Calculated properties

## methylated a-SiO2 slab modeling SiOCH, bearing 2.8 Si-CH3 groups and 1.4 OH groups per nm², H2O adsorbed on a full inhibitor layer of butylphosphonic acid (bound by BuPO3H2 + OH* → PC4H10O3* + H2O; 0.7 per nm²), 1.45 nm² cell
transition-state theory on rev-vdW-DF2//r2SCAN+rVV10 results
remark: r2SCAN+rVV10 missed its lab check on layers' densities and losses; one patch of a glass that a learned potential made; the slab may have a lower form
Ea(molecular desorption, 250 °C) in the Arrhenius rate law: 0.44 eV
log10[k_des,mol (s⁻¹)] at 150 °C: 10.6
log10[k_des,mol (s⁻¹)] at 250 °C: 11.6
log10[k_des,mol (s⁻¹)] at 350 °C: 12.3
log10[k_des,mol (s⁻¹)] at 450 °C: 12.7

## W(110) (clean surface), MoCl5 adsorbed on a full inhibitor layer of (dimethylamino)trimethylsilane (bound by SiMe3(NMe2) → SiC5H14N* + ½ H2; 2.0 per nm²), 1.48 nm² cell
transition-state theory on r2SCAN+rVV10 results
remark: not checked against measurements; the inhibitors move aside, over an unknown barrier; with estimated vibrations
Ea(molecular desorption, 400 °C) in the Arrhenius rate law: 5.75 eV
log10 of the desorption prefactor of the molecularly adsorbed species in s⁻¹ at 400 °C: 18.7
log10[k_des,mol (s⁻¹)] at 250 °C: -36.8
log10[k_des,mol (s⁻¹)] at 400 °C: -24.4
log10[k_des,mol (s⁻¹)] at 550 °C: -16.6

## Ru(0001) (clean surface), (diisopropylamino)silane adsorbed, 1.01 nm² cell
transition-state theory on r2SCAN+rVV10 results
remark: a lower, reacted state exists
Ea(molecular desorption, 250 °C) in the Arrhenius rate law: 1.07 eV
log10 of the desorption prefactor of the molecularly adsorbed species in s⁻¹ at 250 °C: 18.0
log10[k_des,mol (s⁻¹)] at 150 °C: 5.3
log10[k_des,mol (s⁻¹)] at 250 °C: 7.7
log10[k_des,mol (s⁻¹)] at 350 °C: 9.4
log10[k_des,mol (s⁻¹)] at 450 °C: 10.5

## amorphous HfO2 with 6.7 OH/nm², (cyclopentadienyl)tris(dimethylamido)hafnium adsorbed on a full inhibitor layer of benzenethiol (bound by PhSH + OH* → C6H5S* + H2O; 4.2 per nm²), less one molecule per cell,, 1.19 nm² cell
transition-state theory on ωB97M-V//r2SCAN+rVV10 results
remark: not checked against measurements; one patch of a glass that a learned potential made; with estimated vibrations
Ea(molecular desorption, 250 °C) in the Arrhenius rate law: 0.98 eV
log10[k_des,mol (s⁻¹)] at 150 °C: 7.4
log10[k_des,mol (s⁻¹)] at 250 °C: 9.7
log10[k_des,mol (s⁻¹)] at 350 °C: 11.2

## amorphous Si3N4 surface with 4.3 NH2 nm⁻² and 4.3 NH nm⁻², H2O adsorbed on a full inhibitor layer of CF3COOH (bound by CF3COOH + NH2* → C2O2F3* + NH3; 3.4 per nm²), 1.16 nm² cell
transition-state theory on HSE06-D3(BJ)//r2SCAN+rVV10 results
remark: r2SCAN+rVV10 missed its lab check on layers' densities and losses; one patch of a glass that a learned potential made; the slab has a lower form
Ea(molecular desorption, 250 °C) in the Arrhenius rate law: 0.47 eV
log10[k_des,mol (s⁻¹)] at 150 °C: 9.6
log10[k_des,mol (s⁻¹)] at 250 °C: 10.7
log10[k_des,mol (s⁻¹)] at 350 °C: 11.4
log10[k_des,mol (s⁻¹)] at 450 °C: 11.9

## amorphous Al2O3 with 7.2 OH per nm², dicarbonyl(methylcyclopentadienyl)(nitrosyl)molybdenum adsorbed on a full inhibitor layer of bis(dimethylamino)dimethylsilane (bound by SiMe2(NMe2)2 + H* → SiC4H12N* + C2H7N; 1.8 per nm²), 1.11 nm² cell
transition-state theory on ωB97M-V//r2SCAN+rVV10 results
remark: not checked against measurements; one patch of a glass that a learned potential made; the slab has a lower form; with estimated vibrations
Ea(molecular desorption, 250 °C) in the Arrhenius rate law: 0.60 eV
log10[k_des,mol (s⁻¹)] at 150 °C: 10.8
log10[k_des,mol (s⁻¹)] at 250 °C: 12.1
log10[k_des,mol (s⁻¹)] at 350 °C: 13.1